Computed values

## Ga6AlPSb6 (space group #44)
r2SCAN+D4 results
remark: doubtful: it includes the strain energy of another functional's geometry
formation energy per atom: -0.25 eV atom⁻¹

## ordered Mg0.4Zn0.6S (space group #44)
r2SCAN results
formation energy per atom: -1.24 eV atom⁻¹

## Pd4Cu3Sn (space group #139)
PBEsol results
formation energy per atom: -0.30 eV atom⁻¹

## ordered Tl2S2.5Te0.5 (space group #87)
MS1 results
remark: doubtful: it includes the strain energy of another functional's geometry
formation energy per atom: -0.10 eV atom⁻¹

## CoPd3Sn4 (space group #164)
r2SCAN results
formation energy per atom: -0.33 eV atom⁻¹

## C18H10Cl2Bi2 (space group #14)
LDA results
remark: doubtful: it includes the strain energy of another functional's geometry
formation energy per atom: 0.24 eV atom⁻¹

## Al5GaP5As (space group Pmm2)
SevenNet-l3i5 (machine-learned potential) results
formation energy per atom: -0.58 eV atom⁻¹

## Hf3ZrS6Se2 (space group #12)
SevenNet-l3i5 (machine-learned potential) results
remark: doubtful: it includes the strain energy of another functional's geometry
formation energy per atom: -1.49 eV atom⁻¹

## Zr2S2SeTe (space group #11)
BEEF-vdW results
remark: doubtful: it includes the strain energy of another functional's geometry
formation energy per atom: -1.34 eV atom⁻¹

## Y3Ni2AuAl3 (space group #189)
PBEsol results
formation energy per atom: -0.65 eV atom⁻¹

## KH2PO3Te (space group #8)
WC results
formation energy per atom: -1.39 eV atom⁻¹

## Co4IrAl5 (space group #123)
MACE-MPA-0 (machine-learned potential) results
formation energy per atom: -0.67 eV atom⁻¹

## K7Ag5Sb4O16 (space group #3)
r2SCAN results
formation energy per atom: -1.36 eV atom⁻¹

## YLuCr2O8 (space group #119), spins ferromagnetic
PBEsol results
formation energy per atom: -2.64 eV atom⁻¹

## Tl2TeCl4Br2 (space group #139)
PBEsol results
formation energy per atom: -0.80 eV atom⁻¹

## MnNi5Cu6 (space group #71)
r2SCAN results
remark: doubtful
formation energy per atom: 0.03 eV atom⁻¹

## HfSi6CGe6 (space group Cm)
SCAN results
remark: doubtful: it includes the strain energy of another functional's geometry
formation energy per atom: 0.23 eV atom⁻¹

## Ba6NiAu (space group #163)
r2SCAN results
formation energy per atom: -0.19 eV atom⁻¹

## YSc2Te3 (space group #164)
LDA results
remark: doubtful: it includes the strain energy of another functional's geometry
formation energy per atom: -1.25 eV atom⁻¹

## CuPtNiGa (space group #129)
r2SCAN results
remark: doubtful: it includes the strain energy of another functional's geometry
formation energy per atom: -0.27 eV atom⁻¹

## MoMnFeZn (space group #216)
TM results
formation energy per atom: 0.10 eV atom⁻¹

## Pd2GeO6 (space group #12)
MS-PBEl results
remark: doubtful: it includes the strain energy of another functional's geometry
formation energy per atom: -0.76 eV atom⁻¹

## HfZrB (space group #11), P21/m order with 54% unlike pairs
vdW-DF3-opt1 results
remark: doubtful: it includes the strain energy of another functional's geometry
formation energy per atom: -0.49 eV atom⁻¹

## CaCoF5 (space group #71)
r2SCAN results
formation energy per atom: -3.05 eV atom⁻¹